Calculated properties

According to transition-state theory on r2SCAN+rVV10 (no better than guessing on published processes), the initial uptake of tricarbonyl(cycloheptatriene)molybdenum after the inhibitor butanal (100 Pa; a full layer wherever it stays) on uncovered TiN(100) compared with amorphous SiO2 having an OH density of 4.1 nm⁻² (precursor pressure at the surface 10 Pa) (remark: this method missed its lab check on sticking probabilities; first steps on ideal surfaces, not a film's selectivity; one patch of a glass that a learned potential made; the limits are for a further step that takes 1 s or no time; the slab has a lower form; this approach missed its lab check on selectivity; uptake on SiO2 may be too low; uptake on TiN(100) may be too low) has a lower bound of log10 of the TiN(100)-to-SiO2 uptake-rate ratio at 250 °C of -24.6, a lower bound of log10 of the TiN(100)-to-SiO2 uptake-rate ratio at 350 °C of -20.9, an upper bound on log10(r_TiN(100)/r_SiO2) at 250 °C of -21.9 and an upper bound on log10(r_TiN(100)/r_SiO2) at 350 °C of -16.6.